{"formula": "OH-terminated amorphous Al2O3 (7.2 OH nm⁻²)", "case": "reaction O-H* + MoO2Cl2 → O-MoO2Cl* + HCl at a full inhibitor layer of 2,2,6,6-tetramethyl-3,5-heptanedione (enol) (bound by Hthd + OH* → C11H19O2* + H2O; 1.8 per nm²), less one molecule per cell,, 1.11 nm² surface unit cell, gas-phase pressure of 10 Pa", "xc": "transition-state theory on rev-vdW-DF2//r2SCAN+rVV10", "remark": "not checked against measurements; one patch of a glass that a learned potential made; the slab has a lower form; with estimated vibrations", "log10 of the net rate per site in s⁻¹, ignoring competing reactions (250 °C)": 4.2, "log10 of the net rate per site in s⁻¹, ignoring competing reactions (400 °C)": 4.1, "log10 of the net rate per site in s⁻¹, ignoring competing reactions (550 °C)": 4.0}
{"formula": "a-In-Ga-O (cation ratio In:Ga = 1:5)", "case": "In atom (neighbours O at 2.04, 2.05, 2.23, 2.28, 2.40 and 2.48 Å; nearest metal Ga at 3.27 Å; 5.2 Å from the defect) at an O vacancy (charge +1; the missing O was bonded to 1 In and 2 Ga; nearest metals In at 2.0 Å, Ga at 2.0 Å, Ga at 3.1 Å, Ga at 3.1 Å and Ga at 3.5 Å)", "xc": "LAK on r2SCAN geometries", "remark": "a learned potential made the glass; this form is never the stable one in HSE06", "net s spin on the atom (in its PAW sphere) [electrons]": 0.002, "net p spin on the atom (in its PAW sphere) [electrons]": 0.001, "net d spin on the atom (in its PAW sphere) [electrons]": 0.001}
{"formula": "Li2LaTa2O7", "sg": "I4/mmm, #139", "case": "after r2SCAN structural relaxation", "xc": "PBEsol", "product ρλ of resistivity and mean free path (constant mean free path, along a) [×10⁻¹⁶ Ω m²]": 26.3, "product ρλ of resistivity and mean free path (constant mean free path, along c) [×10⁻¹⁶ Ω m²]": 7050, "product ρλ of resistivity and mean free path (constant mean free path, from the conductivity's mean over directions) [×10⁻¹⁶ Ω m²]": 39.4}
{"formula": "beta-Si3N4", "sg": "P63/m", "case": "Pd on Si's site, net spin 1 μB at charge -3 and 0 μB at charge -4", "xc": "HSE06", "remark": "an unsure charge correction; such values missed their lab check", "emission width at 0 K (hole capture at charge -4) [eV]": 0.50}
{"formula": "the gas-phase reaction Ta(CH3)3Cl2 → Ta(CH3)Cl2 + C2H6", "xc": "CCSD(T)//PBE0-D3(BJ)", "remark": "not checked against measurements; a ground state's spin is unsure", "reaction enthalpy at 298 K [kJ/mol]": 165.1}
{"formula": "rutile TiO2 with 1 Ti replaced by Al and 1 by Ta in a supercell of 8 formula units", "case": "lowest-energy config. found, (001) film, ε_biaxial = -2%, SG Cm, ideal rutile axes a ≤ b", "xc": "r2SCAN+rVV10", "remark": "not checked against measurements", "lattice constant a [Å]": 4.489, "lattice constant b [Å]": 4.489, "lattice constant c [Å]": 2.997, "volume per formula unit [Å³]": 30.19, "largest deviation of a cell angle from 90° [degrees]": 0.3}
{"formula": "polar orthorhombic (Pca21) Hf0.5Zr0.5O2 with Ce on 6.25% of the cation sites", "case": "(001) film at +3% biaxial strain, one quasi-random Hf15Zr15Ce2O64 cell, single domain, axis 1 the long one and 3 along the polarization as counted from fluorite", "xc": "r2SCAN", "remark": "not checked against measurements", "elastic constant C44 [GPa]": 76, "elastic constant C55 [GPa]": 22, "elastic constant C66 [GPa]": 72}
{"formula": "Ru on Mo's site in amorphous Mo2C", "case": "mean over sites", "xc": "PBEsol on r2SCAN geometries", "remark": "not checked against measurements; a learned potential made the glass; sites were chosen for an easy hop of the host's atom", "barrier to hop into a neighbouring Mo vacancy [eV]": 0.88}
{"formula": "Ca-doped polar orthorhombic HfO2 (Pca2₁) with Ca on 3.12% of cation sites and charge-compensating vacancies on 1.56% of O sites", "case": "(001)-oriented film at -3% biaxial strain, single Hf31CaO63 special quasirandom structure", "xc": "r2SCAN+rVV10", "mean Born effective charge of Ca [e]": 2.58, "mean Born effective charge of Hf [e]": 5.18, "mean Born effective charge of O [e]": -2.59}
{"formula": "RuO3(OH)* dissociation into RuO3* and OH* on Ru(10-11)", "xc": "rev-vdW-DF2", "remark": "this method puts whole depositions too far uphill; a bond is so stretched that an adsorbate may be little more than its pieces", "reaction energy (each species adsorbed separately) [eV]": -0.15}
{"formula": "OH-terminated amorphous HfO2 (6.7 OH nm⁻²)", "case": "reaction SiMe2(NMe2)2 → SiMe2(NMe2)* + NMe2* (SiMe2(NMe2)2 = bis(dimethylamino)dimethylsilane), lateral cell area: 1.19 nm²", "xc": "rev-vdW-DF2//r2SCAN+rVV10", "remark": "r2SCAN+rVV10 missed its lab check on barriers; one patch of a glass that a learned potential made", "activation barrier (from the adsorbed state) [eV]": 1.32, "transition-state energy (relative to the separated reactants) [eV]": 0.37}
{"formula": "layered hexagonal (held flat) Al0.67Sc0.33N with Y on 8.33% of the cation sites", "case": "stress-free, one quasi-random Al28Sc16Y4N48 cell", "xc": "HSE06 on r2SCAN+rVV10 geometries", "remark": "this method missed its lab check", "calculated band gap (counting any defect levels) [eV]": 2.35}
{"formula": "gallium(III) nitride", "sg": "P63mc, #186", "case": "O on N's site at the threading mixed (a+c) dislocation, b = 1/3⟨11-23⟩, line direction [0001], slip plane (1-100), lowest-energy core found, one defect every 10.4 Å along the line", "xc": "r2SCAN", "remark": "this method missed its lab check in Si; may not be converged with the cell's size", "binding energy to the dislocation (positive if they attract, charge +1) [eV]": 1.32}
{"formula": "hydroxylated wz-ZnO(0001) with 5.6 bridging OH per nm²", "case": "reaction OH* + EtSH → SEt* + H2O (surface group's replacement), 1.08 nm² slab cell", "xc": "r2SCAN+rVV10", "remark": "the polar slab has an unscreened field; the saddle covers only a later part of the step", "zero-point correction to the activation barrier (from the start of the path) [eV]": -0.09, "zero-point correction to the transition-state energy (relative to the separated reactants) [eV]": 0.04}
{"formula": "amorphous oxide with a metal composition of In:Ga:Zn = 5:1:3", "case": "O atom (bonded to 3 In and 1 Zn; 3.34 Å from the defect) at an O vacancy (charge 0; the missing O was bonded to 2 In and 1 Zn; nearest metals In at 1.4 Å, In at 2.1 Å, Zn at 2.2 Å, In at 3.2 Å and Zn at 3.3 Å)", "xc": "r2SCAN", "remark": "such values missed their lab check; a learned potential made the glass", "quadrupole coupling C_Q of ¹⁷O [MHz]": 3.23, "field-gradient asymmetry η": 0.70}
{"formula": "single gas-phase pair of neutral Ca and Ir atoms", "case": "zero of energy at infinitely separated atoms, lowest electronic state obtained", "xc": "scalar-relativistic r2SCAN", "remark": "not checked against measurements", "interaction energy (0.7 Å apart) [eV]": 656.8, "interaction energy (0.8 Å apart) [eV]": 382.8, "interaction energy (0.9 Å apart) [eV]": 227.1}
{"formula": "amorphous InGaZnO4 of low density (5.24 g/cm³)", "case": "H atom (neighbours Zn at 1.64 Å (which has 3 O), Zn at 1.80 Å (3 O); nearest O at 2.69 and 2.81 Å) at interstitial H (charge -1; as H on metal; nearest metals Zn at 1.6 Å, Zn at 1.8 Å, Zn at 3.3 Å, Ga at 3.4 Å and Ga at 3.7 Å)", "xc": "HSE06 on r2SCAN geometries", "remark": "such values missed their lab check, which had only other elements; a learned potential made the glass; usually not the lowest form at this charge; the sign means little, as η is near 1", "quadrupole coupling C_Q of ²H [MHz]": 0.041, "field-gradient asymmetry η": 0.93}
{"formula": "single gas-phase pair of neutral Ti and V atoms", "case": "vs. Ecm, classical scattering on the repulsive part of V(r), lowest state found", "xc": "scalar-relativistic ωB97M-V", "remark": "not checked against measurements", "momentum-transfer cross section (at 100 eV) [Å²]": 2.94, "momentum-transfer cross section (at 300 eV) [Å²]": 1.80, "momentum-transfer cross section (at 1000 eV) [Å²]": 0.974, "momentum-transfer cross section (at 3000 eV) [Å²]": 0.468}
{"formula": "gas-phase dissociative ionization e⁻ + PdCl2(PMe3) → PdCl(PMe3)⁺ + Cl + 2 e⁻", "xc": "B2GP-PLYP-D3(BJ)//ωB97X-D3(BJ)", "remark": "not checked against measurements", "thermochemical threshold energy at 0 K [eV]": 10.44}
{"formula": "gas-phase ligand exchange between SiCl4 and AlH3 to form SiHCl3 and AlH2Cl", "xc": "PBE0-D3(BJ)//ωB97X-D3(BJ)", "remark": "not checked against measurements", "reaction enthalpy at 298 K [kJ/mol]": -75.7}
{"formula": "gas-phase reaction SnCl2(NH2)2 → SnCl2(NH2) + NH2", "xc": "PBE0-D3(BJ)", "Sn-N distance to the leaving ligand in the reactant [Å]": 1.999, "total Wiberg-Mayer bond order to the leaving ligand": 0.87, "relaxed force constant of the bond that breaks [N/m]": 286, "Bader charge on the leaving ligand in the reactant [e]": -0.47, "electronic dissociation energy to unrelaxed fragments [kJ/mol]": 319}
{"formula": "splitting of CdBr(g) into atomic cadmium and atomic bromine", "xc": "ωB97M-V//ωB97X-D3(BJ)", "remark": "not checked against measurements", "bond dissociation energy at 0 K [eV]": 1.49}
{"formula": "TiN(001)–amorphous SiO2–TiN(001) junction with O added at an areal density of 1.7 nm⁻²", "case": "mean line of the regular O atoms 3 to 5.5 Å from the metal in the amorphous SiO2 in a stack", "xc": "r2SCAN ΔSCF", "remark": "one small model of the interface; the oxide's binding energies are probably too high", "core-level O 1s binding energy (from the Fermi level, calibrated to one measured line) [eV]": 532.74}
{"formula": "layered hexagonal (held flat) AlN with Sc on 33.3% of the cation sites", "case": "clamped to the wurtzite phase's (0001) plane at 0% biaxial strain, one quasi-random Al32Sc16N48 cell", "xc": "LDA", "remark": "not checked against measurements", "lattice constant a [Å]": 3.246, "lattice constant c [Å]": 4.406}